First-principles data

Cs3KBa3Zn4Sn4Te17 [R3m]; r2SCAN+rVV10; formation energy: -0.81 eV per atom
strontium hafnium selenide (SrHfSe3) [P6_3/mmc], (20-21) surface; r2SCAN+rVV10 (remark: perhaps lowered by a distortion); surface energy: 0.35 J/m²
zinc aluminum oxide (ZnAl2O4) [Fd-3m], temperature: 300; Boltzmann equation in PET-MAD, on a structure that the potential relaxed and DFT didn't; share of the lattice thermal conductivity that is tunnelling between modes at 300 K by the Boltzmann equation in a learned potential: 3.45 %; share of the heat-carrying phonons' scattering that is by four-phonon collisions at 300 K by the Boltzmann equation in a learned potential: 2.7 %; free path beyond which half of the heat is carried at 300 K by the Boltzmann equation in a learned potential: 80.8 nm; lattice thermal conductivity along a at 300 K by the Boltzmann equation in a learned potential: 25.79 W/(m K); lattice thermal conductivity along b at 300 K by the Boltzmann equation in a learned potential: 25.79 W/(m K); lattice thermal conductivity along c at 300 K by the Boltzmann equation in a learned potential: 25.79 W/(m K) [experimental value: thermal conductivity = 27.3 W/(m K) (ceramic, 97.0% dense, xenon flash)]
barium niobium oxide (BaNb3O6) [P6_322], (0001) surface; DFT-r2SCAN; surface energy: 0.95 J/m²
ZnAl2SiN4 [P-42m]; DFT-r2SCAN; formation energy: -1.24 eV per atom
intermetallic Fe2CoRh [P4/mmm]; DFT-r2SCAN; density: 9.05 g/cm³; energy above competing phases: 36 meV/atom; cohesive energy: 5.07 eV/atom; states at Fermi level: 0.63 per eV per atom
InCrS3 [R-3]; DFT-r2SCAN; formation energy: -0.88 eV per atom
silver indium gallium telluride (Ag2InGaTe4) [I-4], temperature: 600, bands: hse06, carriers: holes, doping: 19; AMSET without the carriers' screening of phonons (r2SCAN's bands fitted to HSE06's, with spin-orbit coupling); Seebeck coefficient with 10¹⁹ holes per cm³ at 600 K by AMSET: 360 μV/K; peak power factor with holes at 600 K by AMSET: 17.1 μW/(cm K²); peak power factor with holes at 600 K by AMSET along the best axis: 17.4 μW/(cm K²); ratio of the best axis's peak power factor with holes at 600 K by AMSET to the worst axis's at that doping: 1.0; peak figure of merit with holes at 600 K for an assumed lattice: 0.64
KIn4(PF6)4I [I4]; r2SCAN+rVV10; formation energy: -2.61 eV per atom
CaDy2Ta2WN6 [Cmcm], (312) surface; DFT-r2SCAN; surface energy: 2.07 J/m²
MnGe2O6 [P42/mnm]; r2SCAN+U; calculated least direct gap: 1.51 eV
CdZnBr4 [I41cd], (100) surface; DFT-r2SCAN; surface energy: 0.15 J/m²
BaZnBr4 [Pnna], temperature: 300; Boltzmann equation in the hybrid HSE06; mean lattice thermal conductivity at 300 K by the Boltzmann equation in HSE06: 0.45 W/(m K); lattice thermal conductivity in its worst direction at 300 K by the Boltzmann equation in HSE06: 0.32 W/(m K); ratio of the best direction's lattice thermal conductivity to the worst's at 300 K by the Boltzmann equation in HSE06: 1.71; mean width of the phonons, as a share of their frequency, at 300 K by the Boltzmann equation in HSE06: 5.30 %; share of the lattice thermal conductivity that is tunnelling between modes at 300 K by the Boltzmann equation in HSE06: 34.00 %
GeSiAs2 [Cm]; DFT-r2SCAN (remark: without LO-TO splitting); highest zone-center phonon frequency: 502 cm⁻¹
Bi4WO8Te [Ima2], (611) surface; DFT-r2SCAN; surface energy: 0.55 J/m²
NiPS3 [C2/m]; r2SCAN+rVV10; volume: 18.5 Å³ per atom
In2Ga3O6N [R3m], temperature: 300; DFT-PBEsol; lattice thermal conductivity along c at 300 K by the Boltzmann equation in PBEsol: 13.39 W/(m K)
Nb4C3Cl2 [P-3m1]; r2SCAN+rVV10; formation energy: -0.96 eV per atom
lithium gallium antimonide (LiGaSb4) [F222]; r2SCAN+rVV10 with independent particles and G0W0's gap; spread of the onset of absorption between polarisations: 0.17 eV; electronic permittivity by independent particles: 18.96; limiting solar efficiency of a film 30 nm thick: 14.1 %; absorption coefficient at 589 nm: 55.42 per μm
yttrium nickel zinc silicide (YNiZnSi2) [P4/nmm]; DFT-r2SCAN; formation energy: -0.71 eV per atom
magnesium nitride (Mg3N2) [Pbcn], (100) surface; DFT-r2SCAN; surface energy: 1.32 J/m²
CaCl2-type CaBr2 [Pnnm]; the Bethe-Salpeter equation (on r2SCAN's bands); binding energy of the lowest singlet exciton by the Bethe-Salpeter equation: 0.985 eV; height of the first bright exciton above the lowest singlet: 79 meV; separation of the lowest singlet from the first that isn't dark: 79 meV; total oscillator strength of the first bright exciton: 0.15 per nm³; best-polarised oscillator strength of the first bright exciton: 0.4 per nm³; height of the lowest singlet exciton above the lowest triplet: 44.9 meV
cesium potassium bismuth fluoride (Cs2KBiF6) [Fm-3m]; r2SCAN+rVV10; net magnetic moment: 0.00 μB per atom
Ga4GeS4 [Pa-3]; HSEsol; calculated band gap: 2.94 eV